Calculated properties

step AlCl* + H* ⟶ HCl* + Al* on the mixed Al/Sc-terminated Al3Sc(111) slab by harmonic transition-state theory on optB88-vdW//rev-vdW-DF2 (remark: the same calculation in rev-vdW-DF2 missed its lab check on barriers; only an estimate, as no saddle converged) → log10 k_fwd (s⁻¹ per site, unit coverages) at 200 °C -4.9, log10 k_fwd (s⁻¹ per site, unit coverages) at 300 °C -1.6, log10 k_fwd (s⁻¹ per site, unit coverages) at 400 °C 0.7, 300 °C reverse rate constant per site at unit coverages, log10(k/s⁻¹) 12.7
a Si dangling bond (backed by three Si) with B in place of the Si near the interface of HfO2 on Si(001), 0.6 Å into the Si from interface 1, the upper (001) face of Si against HfO2 by HSE06 (remark: one site in one model; this method missed its lab check) → isotropic hyperfine coupling constant A_iso of the 11B nucleus with the most spin density, charge state -1 46.4 MHz
β-Si3N4, Zn incorporated on the Si sublattice, charge 0, spin 1, about Cs symmetry, nucleus: Zn with 4 N at 1.89 to 1.99 Å, part of the defect, 1.95 Å from the atom with the most spin by r2SCAN on HSE06 geometries (remark: the sign means little, as η is near 1) → quadrupole coupling constant of ⁶⁷Zn 15.7 MHz
amorphous multicomponent oxide with In, Ga and Zn cations in a mole ratio of 3:1:1, Ga atom (neighbours O at 1.85, 1.85 and 1.86 Å; H at 1.59 Å; nearest metal Ga at 3.22 Å; 1.59 Å from the defect) at an O vacancy holding one H (charge +1; as H on metal; the missing O was bonded to 2 In, 1 Ga and 1 Zn; nearest metals Ga at 1.9 Å, In at 2.4 Å, In at 2.5 Å, Zn at 2.6 Å and In at 3.4 Å) by r2SCAN (remark: such values missed their lab check; a learned potential made the glass) → gallium-71 quadrupolar coupling C_Q 10.9 MHz, η (EFG) 0.52
Pca2₁ Hf0.5Zr0.5O2 with 6.25% Ce on the cation sites, (001)-oriented film at 0% biaxial strain, single Hf15Zr15Ce2O64 special quasirandom structure by r2SCAN (remark: not checked against measurements) → unit-cell edge length a 5.286 Å, lattice parameter b 5.078 Å, c lattice parameter 5.107 Å
melt-quenched amorphous InGaZnO4 (quench rate 3 K/ps), O atom (bonded to 2 In, 1 Ga and 1 Zn; to 1 In, 1 Ga and 1 Zn without the defect; 2.89 Å from the defect) at an O vacancy holding two H (charge 0; as two H on metals; the missing O was bonded to 1 In, 1 Ga and 1 Zn; nearest metals Zn at 2.1 Å, In at 2.1 Å, Zn at 2.7 Å, Ga at 3.0 Å and Ga at 3.1 Å) by r2SCAN (remark: such values missed their lab check; a learned potential made the glass) → ¹⁷O QCC (C_Q) -2.31 MHz, η (EFG) 0.51
bare, unpassivated (0001) surface of the α polymorph of Al2O3, surface Al atom (bonded to 3 O, and to F of the adsorbate; 0.5 Å above the adsorbate-free surface's top heavy atom) beside reacted MoF6 (split into F4Mo (on Al and O) and 2 × F (on Al)), surface coverage 0.73 nm⁻² by r2SCAN ΔSCF on r2SCAN+rVV10 geometries (remark: its lab check passed, but had no case like this; its calibration, in a metal, may not carry over; other products may be lower) → Al 2p3/2 binding energy (referenced to the vacuum level of the adsorbate-free surface, calibrated to one measured line) 78.45 eV
densified amorphous SiO2, reaction Si-O + H2O → Si-OH + H-O of one molecule with one Si-O bond, at one 1.65 Å bond picked for a low transition state, with the attacked Si bonded to 4 O, and the leaving O to 2 Si at an angle of 123° to the bond by r2SCAN+rVV10 (remark: not checked against measurements; the glass is a bond-switching model) → energy of the pre-reaction complex relative to the gas-phase molecule and the bare glass -0.50 eV
2×2 adatom structure of clean Si(111), reaction SnH4(g) → SnH3* + H* (dissociative adsorption; SnH3 goes to the Si adatom and H to the Si rest atom) at an adatom and the nearest rest atom (bare Si and bare Si), surface cell area 1.54 nm² by transition-state theory on HSE06-D3(BJ)//r2SCAN+rVV10 (remark: r2SCAN+rVV10 missed its lab check on barriers; a barrierless path may exist; a lower path may exist) → base-10 logarithm of the per-site rate (s⁻¹, per free site) of barrier crossing from the gas at 1 Torr and 400 °C 4.5, base-10 logarithm of the per-site rate (s⁻¹, per free site) of barrier crossing from the gas at 1 Torr and 600 °C 4.0, base-10 logarithm of the per-site rate (s⁻¹, per free site) of barrier crossing from the gas at 1 Torr and 800 °C 3.8, base-10 logarithm of the per-site rate (s⁻¹, per free site) of barrier crossing from the gas at 1 Torr and 1000 °C 3.7, log k (base 10, s⁻¹) referenced to the adsorbed state, T = 400 °C 10.8, log k (base 10, s⁻¹) referenced to the adsorbed state, T = 600 °C 10.9
the gas-phase dissociative electron attachment e⁻ + SFCl → SF⁻ + Cl by r2SCAN-D4//ωB97X-D3(BJ) (remark: not checked against measurements) → thermodynamic threshold energy at 0 K 0.73 eV
AlNi [Pm-3m, No. 221], (110) equi-biaxial tensile straining with free Poisson relaxation perpendicular to the plane by r2SCAN → volume strain εV at 0.8% in-plane biaxial strain 1.1 %, volume strain εV at 2% in-plane biaxial strain 2.7 %, volume strain εV at 4% in-plane biaxial strain 5.4 %, volume strain εV at 6% in-plane biaxial strain 8.0 %, volume strain εV at 8% in-plane biaxial strain 10.4 %, volume strain εV at 10% in-plane biaxial strain 12.6 %
free pair of neutral zinc atoms, lowest electronic state obtained, classical binary collision, repulsive part of the potential only, energy in the centre-of-mass frame by scalar-relativistic PBE0 (remark: not checked against measurements) → σm at 100 eV 3.64 Å², σm at 300 eV 2.29 Å², σm at 1000 eV 1.22 Å², σm at 3000 eV 0.615 Å²
amorphous multicomponent oxide with In, Ga and Zn cations in a mole ratio of 1:4:1, Ga atom (bonded to 4 O; 2.45 Å from the defect) at interstitial H (charge +1; as a hydroxyl; nearest metals In at 2.4 Å, Ga at 2.5 Å, Ga at 2.6 Å, Ga at 2.8 Å and Ga at 3.0 Å) by HSE06 on r2SCAN geometries (remark: such values missed their lab check; a learned potential made the glass) → gallium-71 quadrupolar coupling C_Q -11.2 MHz
6-atom molybdenum cluster supported on monolayer HfS2 in the 1T phase, lowest-energy 3D or upright configuration by r2SCAN+rVV10 → r_min(Mo-Mo) within the cluster 2.38 Å, shortest distance to a surface S atom 2.28 Å, cluster net charge from Bader analysis 2.18 e, cluster net spin magnetic moment from Hirshfeld analysis 1.5 μ_B, adhesion energy relative to the free cluster frozen in its supported geometry (positive = bound) 8.38 eV
N at the metal/ceramic-type coincidence boundary joining Ir(111) to the Si-terminated (111) face of 3C-SiC, area per solute 0.77 nm², supercell with 4:3 surface cells, rotation angle 30°, in-plane strains in SiC of 1.9% and 1.9% by PBEsol (remark: the same calculation in r2SCAN missed its lab check; an idealized interface, with no sites tried inside the SiC; the conductor would break within itself first) → solute-induced change in the work of separation per solute atom in the Rice-Wang model, solute on the Ir side after fracture (negative = embrittling) -1.59 eV
monoclinic HfO2 [P2_1/c, No. 14], Ru at an interstitial site by r2SCAN with HSE06 band edges (remark: a lower state may be missing; less sure for a partly filled d or f shell; an unsure finite-size correction; the host's gap may be too narrow) → (+4/+3) charge transition level above the VBM 1.06 eV, (+4/+3) charge transition level below the CBM 4.62 eV, (+3/+2) charge transition level above the VBM 1.82 eV, (+3/+2) charge transition level below the CBM 3.86 eV
gaseous CuF, name: copper monofluoride by binary-encounter-Bethe (BEB) theory on Hartree-Fock orbitals with an ωB97M-V threshold (remark: not checked against measurements; its ionization threshold is unsure; Hartree-Fock's electronic state may differ from DFT's) → peak electron-impact total ionization cross section (TICS) 4.48 Å², electron ionization (EI) cross-section peak energy 136 eV
(2×2)-O_hcp/Ru(0001) at θ_O = 0.25, Ru atom (in C10H9Ru; bonded to 10 C) of the adsorbed product of the step RuCp2 → C10H9Ru* + H* (RuCp2 dissociates at a C-H bond of a ring), surface coverage 0.99 nm⁻² by r2SCAN ΔSCF on r2SCAN+rVV10 geometries (remark: its lab check passed, but had no case like this; the product may have lower forms; less sure for a transition metal in a compound) → ruthenium 3d5/2 electron binding energy below the Fermi level after calibration against a single experimental peak 280.10 eV, ΔEB(Ru 3d5/2) relative to the substrate line 0.10 eV, Ru 3d5/2 initial-state shift vs. the substrate line -1.05 eV, final-state (screening) contribution to the Ru 3d5/2 binding energy shift from the substrate line 1.15 eV
a single Mo adatom on Ag(110) by transition-state theory on r2SCAN+rVV10 (remark: this method missed its lab check on barriers; the adatom is metastable, as it's lower once it enters or rearranges the surface) → surface-diffusion hop rate per path, second-lowest-barrier direction, 25 °C 2.9e-06 s⁻¹, surface-diffusion hop rate per path, second-lowest-barrier direction, 100 °C 0.012 s⁻¹, surface-diffusion hop rate per path, second-lowest-barrier direction, 250 °C 170 s⁻¹, surface-diffusion hop rate per path, second-lowest-barrier direction, 400 °C 33000 s⁻¹
Pt [Fm-3m], Ir on Pt's site by PBEsol (remark: this method missed its lab check) → relaxation volume ΔV_rel -1.0 Å^3, dE_f/dε for biaxial strain in the (111) plane, tension positive 14 meV/%, strain coefficient of the formation energy for uniaxial stress along [100], tension positive 3 meV/%
a-Ga-Zn-O (cation ratio Ga:Zn = 2:1), Ga atom (neighbours O at 1.83, 1.86 and 1.87 Å; nearest metal Zn at 2.77 Å; 1.63 Å from the defect) with the most spin in its sphere at an O vacancy (charge +1; the missing O was bonded to 3 Ga; nearest metals Ga at 1.6 Å, Ga at 1.9 Å, Ga at 2.2 Å, Zn at 3.4 Å and Ga at 3.5 Å) by LAK on r2SCAN geometries (remark: a learned potential made the glass; this form is never the stable one in HSE06) → s-orbital spin population in the atom's PAW sphere 0.069 electrons, atomic p spin population (PAW sphere) 0.087 electrons, d-orbital spin population in the atom's PAW sphere 0.007 electrons
ordered In0.125Al0.875N [Cm, No. 8], Au incorporated on the Al sublattice, chemically ordered alloy, 4b site, 4 N neighbors, mean bond length 1.90 Å by HSE06 → ZPL position for hole capture by a center of charge -2 2.68 eV, structural relaxation energy after a defect of charge -2 captures a hole 0.57 eV, average phonon energy ⟨ħω⟩ for hole trapping at a defect of charge -2 60 meV, S (Huang–Rhys, lower bound) for h⁺ capture at q = -2 9.4, classical barrier ΔEb for non-radiative hole capture in the -2 charge state 1.96 eV, luminescence peak if a centre of charge -2 captures a hole radiatively 2.11 eV
amorphous SiCN:H dielectric whose H atomic fraction is 39% (represented by Si36N22C28H54), reaction Si-C + CH3OH → Si-OCH3 + H-C of one molecule with one Si-C bond, a single 1.92 Å bond, picked for its low TS energy, between the attacked Si (bound to 2 N, 2 C) and the leaving C (bound to 1 H, 3 Si, angles to the bond 93°, 102°, 146°) by transition-state theory on r2SCAN+rVV10 (remark: not checked against measurements; the glass is a bond-switching model; may be several orders of magnitude too high; no tunnelling or back reaction) → decadic logarithm of the rate coefficient in s⁻¹ for a molecule in the site neighbouring the bond at 25 °C -2.8, log10(r/s⁻¹) for the per-bond rate r at 25 °C and an equilibrium gas pressure of 1 bar -2.8
bixbyite In2O3, Be incorporated on the In sublattice, In site of point symmetry C2, -1 charge state, Be displaced from the lattice site on relaxation by PBEsol → shortest Be–O distance among the neighbors of Be and of its initial site 1.61 Å, Be–O bond-stretching force constant (closest O atom among the neighbours of Be and of its original site) 7.2 eV/Å², Be–O distance for the 2nd nearest O atom among the neighbors of Be and of its initial site 1.63 Å, k_stretch(Be–O) for the 2nd nearest O neighbouring Be or its starting site 6.0 eV/Å², d(Be–O) for the 3rd closest O neighboring Be or its starting site 1.66 Å, k_stretch(Be–O) for the 3rd closest O to Be among those adjacent to it or to its initial site 4.2 eV/Å²